First-principles data

Compound  Space group  Case  Functional  Remark  Result
C-type (bixbyite) In2O3(111) without adsorbates  -  C atom (bonded to O and 2 C, and to O of the surface) of intact adsorbed hexafluoroacetylacetone (enol), coverage 0.56 per nm²  r2SCAN+rVV10  -  d(C–O) 1.45 Å; shortest C-C bond distance 1.49 Å; length of the longest carbon–carbon bond 1.54 Å; adsorbate–substrate bond distance d(C–O) 1.41 Å; height above the topmost non-hydrogen atom of the adsorbate-free surface 1.3 Å
amorphous Ga2O3  -  Ga atom (neighbours O at 1.85, 1.88 and 1.88 Å; H at 1.66 Å; nearest metal Ga at 2.97 Å; 1.66 Å from the defect) at an O vacancy holding two H (charge 0; as two H on metals; the missing O was bonded to 3 Ga; nearest metals Ga at 1.8 Å, Ga at 1.9 Å, Ga at 2.0 Å, Ga at 2.8 Å and Ga at 3.2 Å)  LAK on r2SCAN geometries  such values missed their lab check; a learned potential made the glass  ⁷¹Ga C_Q -13.8 MHz; EFG asymmetry parameter η 0.61
hydroxylated α-cristobalite SiO2(101) (single silanols, 4.9 OH/nm²)  -  reaction O-WF5* + AcOH → O-WF4(OAc)* + HF (co-reactant's ligand exchange; following O-H* + WF6 → O-WF5* + HF; the grafted W is bonded to one O of the surface), 1.63 nm² cell  transition-state theory on r2SCAN+rVV10  this method missed its lab check on barriers; a lower path may exist; the products lie above the transition state  log10 of the first-order rate constant in s⁻¹ for barrier crossing from the adsorbed state at 400 °C 4.0
ordered Hf0.5Zr0.5O2  Pc  complex formed by a H interstitial defect and a C atom occupying an O lattice site, on the O site with 1 Hf + 2 Zr neighbours at a mean 2.11 Å, net spin 0 μB at charge +3 and 1 μB at charge +2, in a metastable form at charge +2  DD-r2SCAN  it has rearranged away from the named sites; one charge is never the lowest (negative U); the carrier changes its orbital on the way; from an extrapolated curve; such barriers missed their lab check, and real ones can be far lower  classical activation energy for electron capture at charge +3, from the CC diagram 0.00 eV
Be diffusion along the coincidence interface of Rh(111) with Ti-terminated TiN(111)  -  matched at 16:13 surface cells, rotated by 13.9°, TiN strained by -0.4% and -0.4%  RPBE  the same calculation in r2SCAN missed its lab check; an idealized interface  Be interstitial/interstitialcy migration energy, [-101] direction 1.48 eV; Be interstitial/interstitialcy migration energy, [1-21] direction 1.48 eV
interstitial oxygen near the interface between amorphous HfO2 and the underlying amorphous InGaZnO4  -  0.8 Å into the amorphous InGaZnO4 from interface 2, bonded to 1 Hf + 1 In + 1 O at charge +1, bonded to 1 Ga + 2 Hf at charge -2  HSE06  one site in one model  net spin moment, q = -2 0.00 Bohr magnetons; d(O–Ga), shortest bond of the O atom, q = -2 1.934 Å; net atomic charge on the O atom from IAO population analysis, charge state -2 -0.81 e
HfO2  Pca21  complex formed by a H interstitial defect and a Sc atom occupying a Hf lattice site, charge -1, spin 1/2, about C1 symmetry, nucleus: Sc with 7 O at 2.11 to 2.31 Å and 1 H at 2.39 Å, part of the defect, 2.39 Å from the atom with the most spin  PBEsol on HSE06 geometries  not checked against measurements; this charge is never the stable one; the electron may be partly the host's own  CQ(⁴⁵Sc) -10.1 MHz
MgO  -  Hf atom occupying a Mg lattice site, charge +1, spin 1/2, about D4h symmetry, nucleus: O with 1 Hf at 2.08 Å and 5 Mg at 2.14 to 2.17 Å, 2.08 Å from the atom with the most spin, mean of 2 alike  r2SCAN on HSE06 geometries  in a test radical the isotropic part was over 25% off the all-electron value  Fermi contact hyperfine coupling a_iso of ¹⁷O 0.97 MHz; ¹⁷O anisotropic HFCC A_aniso (A∥ = A_iso + 2A_aniso) -0.71 MHz